Calculated properties

| Crystal | System | Method | Remark | Minimum segregation energy over all sites, relative to a substitutional site in bulk Cu (negative if bound) [eV] |
|---|---|---|---|---|
| Sb at the Σ5 (210)[001] symmetric tilt grain boundary in fcc Cu | one solute atom per 0.86 nm² | RPBE | the same calculation in r2SCAN missed its lab check | -0.75 |